| Crystal | Symmetry | Case | Theory | Remark | net magnetic moment μ [μ_B/atom] |
|---|---|---|---|---|---|
| Ta-V-Co compound TaV2Co5 | #139 | (100) slab, film thickness 5.4 Å | DFT-r2SCAN | doubtful | 0.49 |
| lanthanum vanadium nickel phosphide (LaVNiP2) | #119 | (100) slab, film thickness 3.8 Å | r2SCAN+rVV10 | - | 0.40 |
| Mn-Ni compound MnNi5 | #65 | (100) slab, film thickness 7.0 Å | DFT-HSE06 | - | 1.39 |
| CaIrO4 | C2/c | - | DFT-HSE06 | - | 0.17 |
| Fe6AlGa2B6 | C2/m | - | DFT-r2SCAN | - | 0.60 |
| Cl6Cs2FeNa double perovskite | #225 | - | r2SCAN+rVV10 | - | 0.50 |
| Cr-Co compound CrCo3 | #221 | - | HISS | - | 1.88 |
| calcium cobalt manganese germanide (CaCoMnGe2) | #119 | (100) slab, film thickness 7.9 Å | HSEsol | - | 1.02 |
| FeLiO6PbSn | #146 | - | LDA+U | doubtful: the result may owe much to the strain of another method's geometry | 0.42 |
| strontium cobalt oxide (SrCo2O3) | #65 | - | BEEF-vdW | - | 0.53 |
| Hf3Se6Te2V | #6 | ultrathin sheet, number of layers: 1 | DFT-r2SCAN | - | 0.11 |
| MnSn | P6/mmm | (10-11) surface, 4.2 Å film | optB86b-vdW | - | 1.76 |